* clean (0001) surface of ruthenium, reaction HfCl4 → HfCl3* + Cl* at a full inhibitor layer of acetone (bound by acetone → C3H5O* + ½ H2; 4.4 per nm²), less one molecule per cell,, 1.57 nm² supercell, gas pressure 10 Pa: transition-state theory on r²SCAN+rVV10 (remark: not checked against measurements; from a constrained structure, not a true saddle; the inhibitors move aside, over an unknown barrier; with estimated vibrations) log10 of the reverse rate constant in s⁻¹ at 250 °C 10.7, log10 of the site-normalised forward rate (s⁻¹) at 250 °C, reverse step neglected 4.1
* amorphous WO3 with 4.1 OH per nm² (a model of tungsten's native oxide), reaction [C2H5O]* + MoCl5 → Cl* + [C2H5O]MoCl4 at a full inhibitor layer of ethanol (bound by EtOH + OH* → C2H5O* + H2O; 3.4 per nm²), less one molecule per cell,, 1.46 nm² cell, gas at 10 Pa: transition-state theory on HSE06-D3(BJ)//r²SCAN+rVV10 (remark: not checked against measurements; a higher saddle may lie on the way; a lower path may exist; an unconfirmed saddle; one patch of a glass that a learned potential made; with estimated vibrations) log10 of the forward rate constant from the adsorbed state (s⁻¹) at 400 °C -3.2
* clean, unfunctionalized surface of amorphous Al2O3, reaction Hf(OtBu)4 → Hf(OtBu)3* + OtBu* (Hf(OtBu)4 = tetrakis(tert-butoxo)hafnium), 1.11 nm² supercell, gas pressure 10 Pa: transition-state theory on optB88-vdW//r²SCAN+rVV10 (remark: r2SCAN+rVV10 missed its lab check on sticking probabilities; an upper limit; crowded by its periodic images; no saddle was found; one patch of a glass that a learned potential made) log10 of net reaction events per site per second at 150 °C, disregarding competing reactions 4.1, log10 of net reaction events per site per second at 250 °C, disregarding competing reactions 4.0, log10 of net reaction events per site per second at 350 °C, disregarding competing reactions 4.0, log10 of net reaction events per site per second at 450 °C, disregarding competing reactions 4.0
* amorphous Si3N4, surface groups: 4.3 NH2/nm² + 4.3 NH/nm², reaction N-H* + NiCp2 → N-Ni(C5H5)* + CpH (NiCp2 = bis(cyclopentadienyl)nickel), 1.16 nm² periodic slab model: HSE06-D3(BJ)//r²SCAN+rVV10 (remark: r2SCAN+rVV10 missed its lab check on barriers; a lower path may exist; a spin crossing wasn't calculated; its edge-sharing tetrahedra may be unusually reactive; one patch of a glass that a learned potential made; the slab has a lower form) E_a from the adsorbed state 1.76 eV, transition-state energy referenced to the reactants at infinite separation 0.99 eV
* bare TiSi2(001) in the C54 phase, H2O adsorbed on a full inhibitor layer of acetylacetone (enol) (bound by Hacac → C5H7O2* + H*; 2.6 per nm²), 1.57 nm² supercell, gas pressure 10 Pa: transition-state theory on r²SCAN+rVV10 (remark: this method missed its lab check on layers' densities and losses; includes a rearrangement of the surface; the slab has a lower form) base-10 logarithm of the equilibrium fractional coverage of the intact adsorbate at 250 °C, without reactions -7.3
* methylated amorphous SiO2 (a model of SiOCH), with 2.8 Si-CH3 and 1.4 OH per nm², carrying the product of Mo(CO)6 → Mo(CO)5* + CO, reaction Mo(CO)5* + H2 → Mo(CO)4(H2)* + CO, 1.45 nm² supercell, gas pressure 10 Pa: transition-state theory on r²SCAN+rVV10 (remark: not checked against measurements; one patch of a glass that a learned potential made; the ligand could probably leave far faster unaided; the slab may have a lower form) log10 of net reaction events per site per second at 150 °C, disregarding competing reactions -9.9, log10 of net reaction events per site per second at 250 °C, disregarding competing reactions -6.7, log10 of net reaction events per site per second at 350 °C, disregarding competing reactions -4.6, log10 of net reaction events per site per second at 450 °C, disregarding competing reactions -3.0
* clean (111) surface of copper, Si(NCO)4 adsorbed on a full inhibitor layer of aniline (bound by aniline → C6H6N* + ½ H2; 5.4 per nm²), less one molecule per cell,, 1.48 nm² supercell, gas pressure 10 Pa: transition-state theory on rev-vdW-DF2//r²SCAN+rVV10 (remark: not checked against measurements; with estimated vibrations) base-10 logarithm of the equilibrium fractional coverage of the intact adsorbate at 250 °C, without reactions -10.7
* clean (110) surface of tantalum in comparison with amorphous HfO2 bearing 6.7 OH per square nanometer, initial uptake of tetrakis(dimethylamido)hafnium with no inhibitor, precursor supplied at 10 Pa: transition-state theory on rev-vdW-DF2//r²SCAN+rVV10 (no better than guessing on published processes) (remark: this method missed its lab check on sticking probabilities; first steps on ideal surfaces, not a film's selectivity; one patch of a glass that a learned potential made; this approach missed its lab check on selectivity; uptake on Ta(110) may be too high) log10 of the ratio of the uptake rate on Ta(110) to that on HfO2 at 150 °C 0.0, log10 of the ratio of the uptake rate on Ta(110) to that on HfO2 at 250 °C 0.0, log10 of the ratio of the uptake rate on Ta(110) to that on HfO2 at 350 °C 0.2
* amorphous HfO2 with 6.7 OH per nm², reaction O-H* + GaCl3 → O-GaCl2* + HCl at a full inhibitor layer of aniline (bound by aniline + OH* → C6H6N* + H2O; 4.2 per nm²), less one molecule per cell,, 1.19 nm² cell, gas at 10 Pa: transition-state theory on r²SCAN+rVV10 (remark: not checked against measurements; one patch of a glass that a learned potential made; with estimated vibrations) log10 of the desorption rate constant of the gaseous product in s⁻¹ at 250 °C 13.0, log10 γ (γ = reaction probability per collision) at 250 °C 0.0
* Si0.5Ge0.5(100), with OH on each dimer's Si and H on its Ge, on alternate sides of the row versus amorphous HfO2 with 6.7 OH per nm², initial uptake of MoO2Cl2 with no inhibitor, precursor at 10 Pa: transition-state theory on rev-vdW-DF2//r²SCAN+rVV10 (no better than guessing on published processes) (remark: this method missed its lab check on sticking probabilities; first steps on ideal surfaces, not a film's selectivity; one patch of a glass that a learned potential made; this approach missed its lab check on selectivity; uptake on hydroxylated SiGe may be too low) log10(r(hydroxylated SiGe)/r(HfO2)) at 250 °C -2.9, log10(r(hydroxylated SiGe)/r(HfO2)) at 400 °C -3.3, log10(r(hydroxylated SiGe)/r(HfO2)) at 550 °C -3.2
* Mo(110), with half a layer of O in threefold hollows (2×1), MoCl5 adsorbed on a full inhibitor layer of (dimethylamino)trimethylsilane (bound by SiMe3(NMe2) → SiC3H9* + C2H6N*; 1.1 per nm²), 1.82 nm² cell: r²SCAN+rVV10 minimum Mo(molecule)–O(surface) distance 2.22 Å, minimum Cl(molecule)–Mo(surface) distance 2.49 Å, z-position of the precursor Mo relative to the top heavy atom of the undisturbed layer -0.6 Å, total Bader charge of the adsorbed molecule -1.12 e
* a-Ta2O5 slab with 4.7 surface OH per nm², dicarbonyl(methylcyclopentadienyl)(nitrosyl)molybdenum adsorbed, 1.27 nm² periodic slab model: optB88-vdW//r²SCAN+rVV10 (remark: not checked against measurements; one patch of a glass that a learned potential made; the slab has a lower form) non-dissociative adsorption energy (negative if bound) -1.43 eV
* clean (110) surface of tungsten, MoO2Cl2 adsorbed on a full inhibitor layer of aniline (bound by aniline → C6H6N* + ½ H2; 2.7 per nm²), less one molecule per cell,, 1.48 nm² periodic slab model: rev-vdW-DF2//r²SCAN+rVV10 (remark: not checked against measurements) non-dissociative adsorption energy (negative if bound) -5.16 eV
* pristine TiN(100), reaction [C2H5S]* + Mo(CO)6 → [C2H5S]Mo(CO)5* + CO at a full inhibitor layer of ethanethiol (bound by EtSH → C2H5S* + ½ H2; 5.0 per nm²), less one molecule per cell,, 1.78 nm² supercell, gas pressure 10 Pa: transition-state theory on rev-vdW-DF2//r²SCAN+rVV10 (remark: not checked against measurements; other bonds change too; with estimated vibrations) log10 of the reverse rate constant in s⁻¹ at 250 °C 9.7
* bare cubic TaN(100), distorted, reaction Si(nPr)(OMe)3 → C6H15O3Si* + H* (by C-H scission, with the H going to the surface's N; Si(nPr)(OMe)3 = trimethoxy(propyl)silane), 1.54 nm² cell: r²SCAN+rVV10 (remark: this method missed its lab check on barriers; a structure isn't fully relaxed; the ideal slab's distortion is peculiar to this cell) E_a from the adsorbed state 1.55 eV, transition-state energy referenced to the reactants at infinite separation -1.71 eV
* model of the native oxide film on cobalt, wurtzite CoO(0001) with bridging OH at a surface density of 5.7 nm⁻², tetrakis(dimethylamido)hafnium adsorbed on a full inhibitor layer of ethanol (bound by EtOH + OH* → C2H5O* + H2O; 5.7 per nm²), 1.40 nm² periodic slab model: optB88-vdW//r²SCAN+rVV10 (remark: not checked against measurements; this method nearly closes the oxide's gap) non-dissociative adsorption energy (negative if bound) -0.88 eV
* AlN(0001), with NH2 on three in four of the top Al atoms and NH3 on the rest, carrying the product of N-H* + Mo(NMe2)4 → N-Mo(NMe2)3* + HNMe2, H2 adsorbed, 1.00 nm² periodic slab model: rev-vdW-DF2//r²SCAN+rVV10 (remark: not checked against measurements; its electronic state is in doubt; the polar slab has an unscreened field; the precursor's own reaction is doubtful; the reference surface relaxed to a lower form) non-dissociative adsorption energy (negative if bound) -0.10 eV
* Cu2O(100) with 5.6 bridging OH per nm² (a model of copper's native oxide), carrying the product of Mo(C6H6)2 → C12H11Mo* + H* (by C-H scission), reaction Mo(C6H6)(C6H5)* + H2 → Mo(C6H5)(H2)* + C6H6 (with the co-reactant's H-H bond parted), 1.43 nm² periodic slab model: rev-vdW-DF2//r²SCAN+rVV10 (remark: not checked against measurements; the precursor's own reaction is doubtful) reaction energy from the separated reactants to the separated products 1.41 eV
* hydroxylated monoclinic ZrO2(-111), with 4.5 bridging OH per nm², carrying the product of O-H* + Ru(EtCp)(NC4H4) → O-Ru(EtCp)* + pyrrole, H2 adsorbed, 1.33 nm² periodic slab model: optB88-vdW//r²SCAN+rVV10 (remark: not checked against measurements; the precursor's own reaction is doubtful) non-dissociative adsorption energy (negative if bound) -0.19 eV
* Si0.5Ge0.5(100)-(2×1):H (1 H per dimer atom), reaction Ge-H* + RuO4 → Ge-(RuO4·H)*, 1.22 nm² supercell, gas pressure 10 Pa: transition-state theory on r²SCAN+rVV10 (remark: this method missed its lab check on sticking probabilities; a lower, reacted state exists; one random arrangement of the alloy; with estimated vibrations) log₁₀ of the Arrhenius prefactor for the surface reaction starting from the adsorbed state, in s⁻¹, at 250 °C 12.2, log10 of the forward rate constant from the adsorbed state (s⁻¹) at 250 °C 11.6
* amorphous MoO3 slab with a surface OH density of 4.1 per nm², modeling the native oxide on molybdenum, bis(ethylcyclopentadienyl)ruthenium adsorbed on a full inhibitor layer of 3-hexyne (bound by hexyne + H* → C6H11*; 2.7 per nm²), less one molecule per cell,, 1.46 nm² supercell, gas pressure 10 Pa: transition-state theory on rev-vdW-DF2//r²SCAN+rVV10 (remark: not checked against measurements; one patch of a glass that a learned potential made; with estimated vibrations) base-10 logarithm of the equilibrium fractional coverage of the intact adsorbate at 250 °C, without reactions -8.2
* H-passivated Si(100)-2×1 with each dimer atom bonded to one H, reaction MoO2(acac)2 → MoO2(acac)* + acac* (opening one of the surface's Si-Si bonds; MoO2(acac)2 = bis(acetylacetonato)dioxomolybdenum), 2.36 nm² periodic slab model: HSE06-D3(BJ)//r²SCAN+rVV10 (remark: r2SCAN+rVV10 missed its lab check on barriers; a higher saddle may lie on the way; an unconfirmed saddle) E_a from the adsorbed state 1.71 eV, transition-state energy referenced to the reactants at infinite separation 0.68 eV
* clean (0001) surface of cobalt, dichlorobis(cyclopentadienyl)hafnium adsorbed, 0.84 nm² periodic slab model: r²SCAN+rVV10 (remark: crowded by its periodic images; the adsorbed molecule has a nearly broken bond) non-dissociative adsorption energy (negative if bound) -1.78 eV
* 4H-SiC(0001) slab with every top-layer silicon atom terminated by one hydrogen atom, reaction Si-H* + Hf(NEtMe)4 → Si-NEtMe* + HfH(NEtMe)3 (Hf(NEtMe)4 = tetrakis(ethylmethylamido)hafnium), 1.56 nm² periodic slab model: rev-vdW-DF2//r²SCAN+rVV10 (remark: not checked against measurements; on the hexagonally stacked one of this polytype's two terraces; the gaseous product is hardly bound there) adsorbed-product state energy with respect to the isolated reactants 1.86 eV